crystal, space group, system, theory, remark, result
Sr2NiCu, -, "(10-10) film, about 7 Å thick (on the ordered crystal's own axes), with Ag for the outermost Cu", r2SCAN, doubtful, DOS near E_F (about ±0.2 eV) 0.672 states/eV per atom
GaAlSe3, "Cmc2_1, No. 36", "two-dimensional crystal, 1L", TASK, -, ionization energy 6.55 eV
B11 TiAg, "P4/nmm, No. 129", "substitutional vanadium on the titanium site, 1/16 substitution", AM05, doubtful: it includes the strain energy of another functional's geometry, energy of substitution 0.69 eV
Y3Mn2Ge7, P2/m, "neutral Ge-on-Mn antisite, 24-atom cell", LDA, -, DOS near E_F (about ±0.4 eV) 0.589 states/eV per atom